{"compound": "hydroxylated m-HfO2(001) (7.6 bridging OH nm⁻²) after exchange of 7.6 OH nm⁻² for Br", "system": "1.05 nm² cell", "method": "rev-vdW-DF2//r2SCAN+rVV10", "shift of the vacuum level from the unmodified surface, relative to the potential deep in the slab [eV]": 1.13}
{"compound": "silicon (110), monolayer hydrogen-terminated (one H per top Si atom), after 9.6 H per nm² are replaced by bromine", "system": "1.25 nm² cell", "method": "RPBE//r2SCAN+rVV10", "remark": "a rebuilt layer, which a real surface needn't reach; r2SCAN+rVV10 missed its lab check on level shifts", "shift of the vacuum level from the unmodified surface, relative to the potential deep in the slab [eV]": 0.88}